Computed values

With VASP (PBE+U), we obtain for Ag(100)|ZnO|NiO|NiO at +0.6% strain a Φ of 3.91 eV, an ordering energy (ΔE_ord) of 47.5 meV and a work of separation (WoS) of 0.344 J/m^2.
Calculations on silver (100) covered by MgO and then MnO at a strain of −0.5% with VASP (PBE+U) yield a Φ of 2.86 eV, an ordering energy (ΔE_ord) of 44.0 meV, a film force per width F/w of -6.31 N/m and a work of separation (WoS) of 0.398 J/m^2.
Calculations on Au(100)|NiO|NiO|MgO at +0.6% strain with VASP (PBE+U) yield a Φ of 3.33 eV, an ordering energy (ΔE_ord) of 48.0 meV and a work of separation (WoS) of 0.389 J/m^2.
With spin-polarised PBEsol, we obtain for Ru/Co2/Re1/Ag1 at +1% strain a Φ of 4.85 eV and an ideal work of separation of the cap layer of 6.62 J/m^2.
Calculations on Pt(100)|MgO|NiO|MgO at −1.2% strain with VASP (PBE+U) yield a Φ of 3.71 eV, an ordering energy (ΔE_ord) of 79.4 meV and a work of separation (WoS) of 0.695 J/m^2.